Computed values

With r²SCAN, we obtain for Cu$_{2}$ZnSnS$_{4}$ in I$\bar{4}$ an energy separation between the two highest valence bands of 0.00 eV.
With HSE06, we obtain for K2WCl6 in C2/m a max. abs. magnetic moment per W atom (within atomic spheres) of 1.21 Bohr magnetons.